Calculated properties

Crystal	Symmetry	System	Method	Remark	Result
tetragonal IrB	P4/nmm	(100) face, 8.5-Å-thick slab	r2SCAN+SOC	doubtful	density of states within about 0.2 eV of the Fermi level 0.469 states/eV per atom
trigonal Mo3MnAl2C2	P3m1	(11-20) face, 5.9-Å-thick slab	HSE06	doubtful	work function 4.00 eV
tetragonal Ba4Na4SeS3F4	I4mm	-	PET-MAD-S 1.6 (machine-learned potential)	-	shear modulus (Hill average) 22.64 GPa; Young's modulus (Hill average) 57.48 GPa; highest zone-centre vibration of the computed cell 324.5 cm⁻¹; energy of mixing from BaNaSeF and BaNaSF in the P4/nmm structure 2.162 meV/atom; Poisson's ratio (Hill average) 0.269; longitudinal speed of sound in a polycrystal 4.224 km/s
trigonal HfSn3SSe7	P3m1	neutral Se vacancy defect (VSe) (site 2 of 7), 36-site supercell	LDA	-	computed widest gap near the Fermi level 0.368 eV; computed gap between filled and empty levels 0.000 eV
monoclinic ZnW2Cu12	C2/m	-	r²SCAN	-	mean distance from W to its 12 nearest neighbours 2.649 Å; mean distance from Zn to its 12 nearest neighbours 2.649 Å
monoclinic Li2LaYTe4	P2/m	neutral Y on the Li site (YLi) (site 1 of 2), 32-site supercell	HSE06	-	computed widest gap near the Fermi level 1.279 eV; computed gap between filled and empty levels 0.000 eV
Ba2CdSb2	Cmc21	neutral Ba interstitial, 30-atom cell	LDA	-	computed widest gap near the Fermi level 0.391 eV; computed gap between filled and empty levels 0.000 eV
rhombohedral Sc2SiTe	R-3m	(10-10) face, 4.5-Å-thick slab	PET-MAD-S 1.6 (machine-learned potential)	-	surface energy 0.98 J/m²
orthorhombic HfPdSb	Pnma	Cd at the Sb position (CdSb), 1 out of 8	PBEsol	-	substitution energy 0.83 eV
trigonal Al5BN3As3	P3m1	-	r2SCAN+rVV10	-	density of states within about 0.4 eV of the Fermi level 0.078 states/eV per atom
cubic LaSm3N4	Pm-3m	-	HISS	-	largest spin moment on one atom 4.954 μB
monoclinic ordered W0.5Mo0.5S1.5Se0.5	Cm	atomically thin sheet, 3L	HSE06+D3(BJ)	-	computed band gap 0.97 eV
InGa3N2As2	P3m1	neutral In vacancy, 32-atom cell	r2SCAN+D4	doubtful: the moment doesn't fit the electron count, so bands are partly filled on this k-mesh	net spin moment of the cell 0.667 μB; largest spin moment on one atom 0.114 μB
orthorhombic Mg4La2IrRh	Amm2	-	r²SCAN	-	formation energy -0.49 eV per atom
Sc4In3AlN8	Pmm2	C substituting for N (site 3 of 6), 1 in 16	SevenNet-l3i5 (machine-learned potential)	-	substitution energy 2.70 eV
triclinic TaWMo4P6	P1	-	HSE12s	-	density of states within about 0.4 eV of the Fermi level 0.379 states/eV per atom
RhSeSO8	Cm	-	rev-vdW-DF2	-	net magnetic moment 0.09 μB per atom
hexagonal Zr5Pb3	P63/mcm	Sc at the Zr position (ScZr) (8-fold site), 1 out of 20	HSE06	-	substitution energy -0.09 eV
trigonal ordered ZnS0.5Se0.25Te0.25	P3m1	neutral S vacancy defect (VS) (site 1 of 4), 48-atom simulation cell, with respect to the elemental phases	PBEsol	-	formation energy 3.55 eV
rhombohedral PdAu2	R-3m	(10-11) face, 8.6-Å-thick slab	PBEsol	-	surface energy 1.52 J/m²
Ni4Cu3Al	I4/mmm	-	HSE12s	-	density of states within about 0.2 eV of the Fermi level 0.378 states/eV per atom
monoclinic Na2HOBr	P21/m	(010) face, 7.4-Å-thick slab	HSE06	-	computed band gap 5.10 eV
hexagonal MnRh6SiAs3	P-6m2	neutral As on the Rh site (AsRh) (4-fold site), 33-site supercell	r²SCAN	-	mean outward shift of the defect site's first shell of neighbours 0.139 Å; largest shift of a host atom 0.192 Å
Mg2Cd3S5	I-4m2	(100) surface, 4.1 Å film	WC	-	electron affinity 3.42 eV
triclinic ordered PbS0.2Se0.8	P-1	-	HSE06	-	computed band gap 0.82 eV
rhombohedral CsClF6	R-3m	(11-20) face, 11.4-Å-thick slab	PBEsol+D3	doubtful: it includes the strain energy of another functional's geometry	surface energy 0.29 J/m²
tetragonal NbPt12Al3	P4/mmm	Si at the Al position (SiAl) (site 2 of 2), 1 out of 6	HISS	-	density of states within about 0.4 eV of the Fermi level 0.309 states/eV per atom
tetragonal Ca2AlO4	I4/mmm	Cd at the Al position (CdAl), 1 out of 5	PBEsol	-	substitution energy 7.62 eV
hexagonal Ba3As2P	P-62m	neutral Ba vacancy defect (VBa) (site 1 of 2), 36-atom simulation cell, with respect to the elemental phases	rev-vdW-DF2	doubtful: it includes the strain energy of another functional's geometry	formation energy 3.97 eV
rhombohedral SrRh2Zn	R-3m	(10-10) face, 7.6-Å-thick slab	GAM	-	work function 3.64 eV
tetragonal La2NiAl4Ge2	I4/mmm	(100) face, 8.5-Å-thick slab	r2SCAN+rVV10	-	work function 3.55 eV
tetragonal TiNbAl2	I-4m2	Ge at the Al position (GeAl) (site 1 of 2), 1 out of 18	r²SCAN	-	density of states within about 0.4 eV of the Fermi level 0.614 states/eV per atom